Simulation summary

## Ba2Ag3Au4In [P-4m2]
DFT-r2SCAN results
450 nm reflectance: 63 %
550 nm reflectance: 63 %
633 nm reflectance: 66 %
650 nm reflectance: 65 %

## In8Mg4Ba [I4/mmm, #139]
DFT-r2SCAN results
450 nm reflectance: 78 %
550 nm reflectance: 75 %
633 nm reflectance: 73 %
650 nm reflectance: 73 %